First-principles data

r2SCAN+rVV10 predicts that the etch step *MoO2Cl + *Cl → MoO2Cl2(g) (the Mo is an adatom, and takes Cl from the terrace) on Mo(110) with 0.9 Cl/nm² on the terrace (simulation cell with a 1.12 nm² cross-section parallel to the surface) has a Bader charge of the reacting Cl atom in the activated complex of -0.65 e.

r2SCAN+rVV10 gives the etch step *PtCl2 + *Cl → PtCl3(g) (the Pt is an adatom, and takes Cl from the terrace) on Pt(111) with 0.9 Cl/nm² on the terrace (simulation cell with a 1.07 nm² cross-section parallel to the surface) (remark: its electronic state is in doubt) a Bader charge of the reacting Cl atom in the activated complex of -0.40 e.